First-principles data

In₂Pu in Fd3̄m | r2SCAN meta-GGA | magnetic moment 1.98 μB/atom
Cs₂NiO₆Te in P3̄m1 | GGA-PBEsol (remark: doubtful: two programs disagree under PBEsol) | hole mass (harmonic mean over directions) 4.976 m_e
Pt₅SSe₈Te in P3m1 | r²SCAN+D3(BJ) | lattice constant a 3.744 Å | density 9.292 g/cm³ | mean distance to the nearest neighbour 2.517 Å | shortest distance from Te to its first shell of neighbours 2.618 Å | longest distance from Te to its first shell of neighbours 2.618 Å
Nb3Al2 in P4/mbm | HSE06 hybrid DFT | calculated band gap 0.00 eV
HfO₁₀Ti₂Zr₂ in R3m | mBEEF | calculated band gap 2.29 eV
CoTa in Pm3̄m, -3% biaxial strain in the (001) plane, other dimensions held | HSE06 hybrid DFT (remark: not the ground state) | density of states within about 0.2 eV of the Fermi level 0.208 states/eV per atom | spin polarisation near the Fermi level 25.51 % | largest spin moment on one atom 1.825 μB
CaPt₃Si₂ in P6/mmm, on the lattice of CaNi3Si2 | GGA-PBEsol | elastic constant C33 748.0 GPa | elastic constant C44 152.2 GPa | Poisson's ratio (Hill average) 0.334 | longitudinal speed of sound in a polycrystal 6.693 km/s | transverse speed of sound in a polycrystal 3.341 km/s | elastic Debye temperature 466.8 K
S₈SnTa₂Ti in P2/m, on the lattice of TiTa2VS8 | r²SCAN+D3(BJ) | mean distance to the nearest neighbour 2.437 Å | mean distance from the Sn site to its 6 nearest neighbours 2.510 Å
Mn2RuC6N6 in P-31m | HSE12s | magnetic moment 0.00 μB/atom
GePb₅Sn₄ in R3m | PET-MAD-S 1.6 (machine-learned potential) (remark: without LO-TO splitting) | highest zone-center phonon 176 cm-1
In3PtAu2 in P4/mmm | HSE06 hybrid DFT | calculated band gap 0.00 eV
O₃SrZr in Pnma, +3% biaxial strain in the (100) plane | r2SCAN meta-GGA (remark: doubtful) | hole mass (harmonic mean over directions) 2.401 m_e
Sr2Sb2O2Se3 in C2/m | HSE06 hybrid DFT | formation energy -1.58 eV/atom
Hf₆Sb₂V in P6̄2m, +1.8% shear strain between [1-100] and [0001] | r2SCAN meta-GGA | density of states within about 0.2 eV of the Fermi level 0.740 states/eV per atom | energy relative to the unstrained cell 1.792 meV/atom | shear stress 1.511 GPa
BaFeO₆Sc₂ in R3̄ | HSE06 hybrid DFT | magnetic moment 0.20 μB/atom
Fe₂N in P3̄1m | GGA-PBEsol | calculated band gap 0.00 eV